With PBEsol, we obtain for GeSi2 in I4_1/amd, tetragonal (at 0.5 GPa) a frequency of the lowest Γ-point optical mode (negative values denote imaginary frequencies) of 94.12 cm⁻¹, a mean phonon thermal conductivity κph at a temperature of 300 K of 57.95 W/(m K), a basal-plane (⊥ c) lattice thermal conductivity at T = 300 K of 64.51 W/(m K) and an isotopically pure lattice thermal conductivity κ_pure at 300 K, averaged over x, y and z of 66.06 W/(m K).
With PBEsol+D3(BJ), we obtain for Cd3Hg2Te5 in R3m, rhombohedral a formation energy per atom of -0.19 eV/atom.
With HSE06, we obtain for In2Al5As4Bi3 in R3m, rhombohedral (+1.6% uniaxial strain along [1-100]) a cell volume per atom of 28.4 Å³/atom.
Calculations on SnHg2Zn2Te5 in R3m, rhombohedral with r2SCAN+D3(BJ) yield a hole effective mass (harmonic mean over directions) of 0.256 m₀.